Calculated properties

When NbBa₂F₈ [Cm] is calculated with r2SCAN and HSE06, the C44 is 34.4 GPa, the C55 is 35.4 GPa, the C66 is 37.3 GPa, the C15 is -8.8 GPa, the C25 is -2.4 GPa and the C35 is -6.8 GPa.
When CdCu₂SiS₄ [I4̄2m] is calculated with r²SCAN, the E_hull is 0.0 meV/atom, the cohesive energy of the solid is 3.81 eV/atom and the volumetric mass density is 4.31 g/cm³. Experimentally, CdCu2SiS4 (orthorhombic, Pmn21) has a density of 4.27 g/cm³ (X-ray density).